First-principles data

## a-GaZnO (Ga:Zn = 1:1), O atom (neighbours Ga at 1.85 Å (which has 4 O), Ga at 1.94 Å (5 O), Ga at 2.01 Å (5 O)), defect-free, quenched sample 2, 1 eV broadening, energy scale calibrated to ZnO's measured peak
r²SCAN with a full core hole results
remark: such values missed their lab check; a learned potential made the glass
leading-edge position of the O K-edge XAS at σ_abs = 0.25 Mb: 532.47 eV
O K-edge XAS intensity-weighted average energy (IWAE, 528–548 eV): 538.84 eV
photon energy of the 1st of 4 absorption maxima at the oxygen K edge: 534.0 eV
E_peak (O K-edge XAS, 2nd of 4 peaks): 537.0 eV
hν at O K-edge XAS peak 3 of 4: 540.1 eV
oxygen K-edge absorption peak energy (4th of 4 peaks): 541.5 eV